Calculated properties

BaPt4O8 in R-3m by SevenNet-l3i5 (machine-learned potential) => elastic stiffness coefficient c44 17.66 GPa, VRH Poisson's ratio 0.278, longitudinal wave velocity of the polycrystalline aggregate 3.630 km s⁻¹, speed of sound (shear waves, polycrystal) 2.013 km s⁻¹, θD from the mean sound velocity 262.0 K
Pt2CuAl4 in C2/m, in the Ni2CuAl4 lattice by HSEsol => near-Fermi-level density of states (DOS, window half-width ≈ 0.2 eV) 0.231 states/eV per atom
TaVS2Se2 in R3m, in the TaMoS2Se2 lattice by rMS-RPBEl => near-Fermi-level density of states (DOS, window half-width ≈ 0.2 eV) 0.468 states/eV per atom, DOS spin polarization near EF 1.53 %, highest spin magnetic moment among all atomic sites 1.060 Bohr magnetons
Mg2Cu4SiGeS6Se2 in Cm, pressure: 5 GPa by WC => hole effective mass mh* harmonically averaged over directions 0.498 m_e
BaLaCuS2Se in Cmcm by SevenNet-l3i5 (machine-learned potential) (remark: without LO-TO splitting) => maximum zone-center phonon frequency (no LO-TO splitting) 252 cm-1
NbCo3NiAg in R3m by LDA => near-Fermi-level density of states (DOS, window half-width ≈ 0.2 eV) 1.186 states/eV per atom, DOS spin polarization near EF -45.46 %, highest spin magnetic moment among all atomic sites 0.840 Bohr magnetons
V2TaMn3 in P4/mmm by MACE-MPA-0 (machine-learned potential) => incompressibility 248 GPa
InAlAsSb in P21/m by GGA-PBEsol => formation enthalpy -0.06 eV/atom
La4PSe3 in I4/mmm by GGA-PBEsol (remark: without LO-TO splitting) => maximum zone-center phonon frequency (no LO-TO splitting) 258 cm-1
Y2Co4Si3P in P4mm, ISPIN = 1 by HSE (remark: doubtful: it includes the strain energy of another functional's geometry) => E − E(FM start) 67.35 meV per Co atom
Ta2WGe2 in P4/mbm, +3% (001) biaxial strain by r²SCAN => near-Fermi-level density of states (DOS, window half-width ≈ 0.2 eV) 0.546 states/eV per atom, E_strained − E_unstrained 28.69 meV atom⁻¹, mean in-plane normal stress in the tension-positive convention 8.875 GPa
AlNiO3 in R3c, in the TiNiO3 lattice by HSE12s => magnetic moment 0.20 Bohr magnetons per atom
Cr2CoGe in F-43m by GGA-PBEsol (remark: doubtful) => calculated band gap Eg 0.00 eV
PbGeAs2 in I-42d by PET-OMat-S (machine-learned potential) (remark: doubtful: it relaxed to a cell whose proportions differ from the given one's by over 8%) => elastic stiffness coefficient c11 95.42 GPa, elastic stiffness coefficient c12 55.47 GPa, elastic stiffness coefficient c13 18.84 GPa, elastic stiffness coefficient c33 44.84 GPa, elastic stiffness coefficient c44 10.64 GPa
strontium hexafluoroplumbate in R-3 by r²SCAN => incompressibility 51 GPa
CoPb8 in P-62m by LDA => near-Fermi-level density of states (DOS, window half-width ≈ 0.2 eV) 0.550 states/eV per atom